Calculated properties

At the r2SCAN meta-GGA level, MgNbB₄ (space group Pmmm) shows a formation energy of -0.53 eV/atom.

At the r²SCAN+rVV10 level, Hf4AsN4Br2 (space group R-3m) shows a formation energy of -1.77 eV/atom.

At the r²SCAN+rVV10 level, Zn₂BeSe₃ (space group Imm2) shows a formation energy of -0.85 eV/atom.

According to r2SCAN meta-GGA, Ag₃In₈Ga (space group C2) has a formation energy of -0.05 eV/atom.

According to r²SCAN+U, NaLaTaVO6 (space group Pc) has a formation energy of -3.11 eV/atom.

At the DFT (PBEsol) level, monoclinic CoGe shows a formation energy of -0.29 eV/atom.

At the DFT (PBEsol) level, TiNb₄BeZn₂ (space group I4/mcm) shows a formation energy of -0.07 eV/atom.

According to r²SCANh, Cs₂Hf₃Ge₃TeO₁₆ (space group Cm) has a formation energy of -2.46 eV/atom.

At the r2SCAN meta-GGA level, Co3Ni12Ga (space group Im-3m) shows a formation energy of -0.06 eV/atom.

At the r2SCAN meta-GGA level, c-Zr₃N₄ shows a formation energy of -1.75 eV/atom.

At the r²SCAN+rVV10 level, RbRhTe2 (space group P-3m1) shows a formation energy of -0.72 eV/atom.

According to r2SCAN meta-GGA, PrNi₂Pd₂Al (space group Cmmm) has a formation energy of -0.64 eV/atom.

At the r2SCAN meta-GGA level, MgGe3O6 (space group P312) shows a formation energy of -1.93 eV/atom.

According to r2SCAN meta-GGA, Al₈Ti₈Ta₅Nb₃O₄₈ (space group P1) has a formation energy of -3.19 eV/atom.

According to r2SCAN meta-GGA, HfMn₂FeCo₄ (space group P4/mmm) has a formation energy of -0.26 eV/atom.

According to HSE06 hybrid DFT, Hf₇Zr₈GeO₃₂ (space group I-42m) has a formation energy of -3.46 eV/atom.